ZrCo6Ge4Si2 [P-6m2]; PBEsol; density of states N(E) averaged over approximately EF ± 0.4 eV: 0.698 states/eV per atom
NiSrTeO₆ [P312]; DD-RSH-CAM; calculated band gap: 4.36 eV
Co₄Si₅ [I4/mmm]; SevenNet-0 (machine-learned potential) (remark: without LO-TO splitting); highest Γ-point phonon frequency: 462 1/cm
Co₂S [Cmcm], 4 GPa; r2SCAN+D3(BJ); density of states N(E) averaged over approximately EF ± 0.2 eV: 0.822 states/eV per atom
Pd₄V₃Ta [Pmm2]; r2SCAN; theoretical density: 10.67 g cm⁻³; average distance from each atom to its closest neighbor: 2.596 angstrom
ZnNiLa₂O₆ [C2/m]; AM05+U; calculated band gap: 0.87 eV
ZnNi₂IrSc₄ [R3̄m], uniaxial [11̄00] strain of -1.5%; r2SCAN; density of states N(E) averaged over approximately EF ± 0.2 eV: 0.574 states/eV per atom; elastic strain energy: 1.777 meV atom⁻¹; σ (uniaxial, tension positive): -2.177 GPa
Cu₂SrSiS₄ [P4̄2c], 1.5 GPa; r2SCAN (remark: doubtful); CBM effective mass: 0.42 m0
La3Rh4Ga4 [Immm]; r2SCAN; average volume per atom: 20.9 Å3/atom
FePdSrAs₂ [F222], uniaxial [001] strain of +2.4%; LDA; density of states N(E) averaged over approximately EF ± 0.4 eV: 0.626 states/eV per atom; maximum atom-resolved spin moment: 2.070 Bohr magnetons
MoCo4Al5 [P4/mmm], -1.2% biaxial strain in the (001) plane; optPBE-vdW; density of states N(E) averaged over approximately EF ± 0.2 eV: 0.619 states/eV per atom; elastic strain energy: 0.939 meV atom⁻¹; avg. in-plane stress (+ = tension): -0.921 GPa
CuAuAl2Te4 [I-4], at 2 GPa; evGW0@r2SCAN; calculated minimum direct band gap: 1.939 eV
Al3Ag2Cu2 [I4mm]; PBEsol; density of states N(E) averaged over approximately EF ± 0.2 eV: 0.312 states/eV per atom
V₂MnBaAgNaO₈ [P3m1]; r2SCAN; magnetic moment per atom: 0.36 μ_B/atom
Zn₂Cd₂TeS₃ [Cm]; HSE06; mean Cd-site bond distance (CN = 4): 2.580 angstrom
C₇H₉NO₂Se [P1]; PET-OMAD-S+D3(BJ) (machine-learned potential); average volume per atom: 9.5 Å3/atom
Al₂TeS [P4/mmm]; SCAN; average volume per atom: 21.3 Å3/atom
GaInSc₂N₄ [Ima2]; r2SCAN; average volume per atom: 14.0 Å3/atom
Sr₂SiGeH₁₂ [R3̄m], under biaxial strain of +1.2% in the (0001) plane; SOGGA; calculated band gap: 0.73 eV
BeHg₂Te₃ [I4/mmm]; HSE06 (remark: without LO-TO splitting); highest Γ-point phonon frequency: 236 1/cm
C₂₆H₁₆ [P1̄]; rVV10; lowest optical-branch frequency at the BZ center (negative for an imaginary mode): 40.75 1/cm
C₂H₁₄F₄O₅SeZr [P1̄]; SCAN+rVV10; calculated minimum direct band gap: 5.042 eV
Ga₂BPAs₂ [Imm2], under biaxial strain of +1% in the (001) plane; PBEsol; average volume per atom: 18.6 Å3/atom
Mn5Fe3 [Cmmm]; LDA (remark: doubtful: it includes the strain energy of another functional's geometry); formation energy from the elements: 0.02 eV per atom